1. FeSi-type OsSi in P213: DFT-r2SCAN strongest infrared line wavenumber 306 cm⁻¹, maximum IR mode intensity 1248 km/mol, total IR intensity 2180 km/mol, maximum polar-mode LO frequency ωLO 506 cm⁻¹
2. orthorhombic AgBiSnS4 in Imma: r2SCAN+rVV10 and r2SCAN strongest infrared line wavenumber 195 cm⁻¹, maximum IR mode intensity 806 km/mol, total IR intensity 3242 km/mol, maximum polar-mode LO frequency ωLO 317 cm⁻¹
3. dolomite-type BaTi(BO3)2 in R-3: DFT-r2SCAN strongest infrared line wavenumber 1215 cm⁻¹, maximum IR mode intensity 8385 km/mol, total IR intensity 14734 km/mol, maximum polar-mode LO frequency ωLO 1404 cm⁻¹
4. orthorhombic YSeF in Cmcm: DFT-r2SCAN strongest infrared line wavenumber 191 cm⁻¹, maximum IR mode intensity 418 km/mol, total IR intensity 1192 km/mol, maximum polar-mode LO frequency ωLO 411 cm⁻¹
5. rhombohedral Ba3LaScS6 in R-3c: r2SCAN+rVV10 and r2SCAN strongest infrared line wavenumber 175 cm⁻¹, maximum IR mode intensity 1732 km/mol, total IR intensity 5446 km/mol, maximum polar-mode LO frequency ωLO 336 cm⁻¹
6. rhombohedral NaBa3SbO6 in R-3c: DFT-r2SCAN strongest infrared line wavenumber 334 cm⁻¹, maximum IR mode intensity 1913 km/mol, total IR intensity 6993 km/mol, maximum polar-mode LO frequency ωLO 604 cm⁻¹
7. yellow-phase CsSnI3 in Pnma: r2SCAN+rVV10 and r2SCAN strongest infrared line wavenumber 43 cm⁻¹, maximum IR mode intensity 228 km/mol, total IR intensity 585 km/mol, maximum polar-mode LO frequency ωLO 143 cm⁻¹
8. Ca3Ag2F8 in P2/m: DFT-r2SCAN strongest infrared line wavenumber 329 cm⁻¹, maximum IR mode intensity 740 km/mol, total IR intensity 2998 km/mol, maximum polar-mode LO frequency ωLO 454 cm⁻¹
9. rhombohedral Ca2Pt3O8 in R-3m: DFT-r2SCAN strongest infrared line wavenumber 537 cm⁻¹, maximum IR mode intensity 3312 km/mol, total IR intensity 7039 km/mol, maximum polar-mode LO frequency ωLO 661 cm⁻¹
10. hexagonal HoHSe in P-6m2: DFT-r2SCAN strongest infrared line wavenumber 1105 cm⁻¹, maximum IR mode intensity 3971 km/mol, total IR intensity 4740 km/mol, maximum polar-mode LO frequency ωLO 1219 cm⁻¹
11. hexagonal YF3 in P63/m: DFT-r2SCAN strongest infrared line wavenumber 287 cm⁻¹, maximum IR mode intensity 664 km/mol, total IR intensity 1163 km/mol, maximum polar-mode LO frequency ωLO 483 cm⁻¹
12. orthorhombic ZnBe2S3 in Fdd2: DFT-r2SCAN strongest infrared line wavenumber 518 cm⁻¹, maximum IR mode intensity 451 km/mol, total IR intensity 3010 km/mol, maximum polar-mode LO frequency ωLO 622 cm⁻¹
13. orthorhombic NH4Al(CO3)(OH)2 in Pnma: r2SCAN+rVV10 and r2SCAN strongest infrared line wavenumber 3556 cm⁻¹, maximum IR mode intensity 1271 km/mol, total IR intensity 13127 km/mol, maximum polar-mode LO frequency ωLO 3593 cm⁻¹
14. zinc-blende MgSe in F-43m: r2SCAN+rVV10 and r2SCAN strongest infrared line wavenumber 277 cm⁻¹, maximum IR mode intensity 561 km/mol, total IR intensity 561 km/mol, maximum polar-mode LO frequency ωLO 345 cm⁻¹
15. GeSe in R3m: DFT-r2SCAN strongest infrared line wavenumber 126 cm⁻¹, maximum IR mode intensity 800 km/mol, total IR intensity 929 km/mol, maximum polar-mode LO frequency ωLO 211 cm⁻¹
16. LaWO4Cl in Pnma: DFT-r2SCAN strongest infrared line wavenumber 712 cm⁻¹, maximum IR mode intensity 1589 km/mol, total IR intensity 6034 km/mol, maximum polar-mode LO frequency ωLO 985 cm⁻¹
17. monoclinic Cu2MgSiSe2S2 in C2: DFT-r2SCAN strongest infrared line wavenumber 484 cm⁻¹, maximum IR mode intensity 596 km/mol, total IR intensity 2266 km/mol, maximum polar-mode LO frequency ωLO 514 cm⁻¹
18. tetragonal LiSiBO4 in I-4: DFT-r2SCAN strongest infrared line wavenumber 961 cm⁻¹, maximum IR mode intensity 2470 km/mol, total IR intensity 5793 km/mol, maximum polar-mode LO frequency ωLO 1182 cm⁻¹
19. Li2PO2N in Cmc21: DFT-r2SCAN strongest infrared line wavenumber 1046 cm⁻¹, maximum IR mode intensity 760 km/mol, total IR intensity 4358 km/mol, maximum polar-mode LO frequency ωLO 1188 cm⁻¹
20. orthorhombic SrCaSn2O6 in Pmn21: DFT-r2SCAN strongest infrared line wavenumber 615 cm⁻¹, maximum IR mode intensity 860 km/mol, total IR intensity 7385 km/mol, maximum polar-mode LO frequency ωLO 741 cm⁻¹
21. Na2SbF5 in P212121: DFT-r2SCAN strongest infrared line wavenumber 361 cm⁻¹, maximum IR mode intensity 273 km/mol, total IR intensity 1746 km/mol, maximum polar-mode LO frequency ωLO 533 cm⁻¹
22. CaScF5 in C2/c: DFT-r2SCAN strongest infrared line wavenumber 503 cm⁻¹, maximum IR mode intensity 790 km/mol, total IR intensity 2679 km/mol, maximum polar-mode LO frequency ωLO 674 cm⁻¹
23. rhombohedral TiV2MoO6 in R3: r2SCAN+U and HSE06 strongest infrared line wavenumber 448 cm⁻¹, maximum IR mode intensity 2614 km/mol, total IR intensity 11996 km/mol, maximum polar-mode LO frequency ωLO 699 cm⁻¹
24. triclinic K2Au2SnS4 in P-1: r2SCAN+rVV10 and r2SCAN strongest infrared line wavenumber 323 cm⁻¹, maximum IR mode intensity 372 km/mol, total IR intensity 1328 km/mol, maximum polar-mode LO frequency ωLO 372 cm⁻¹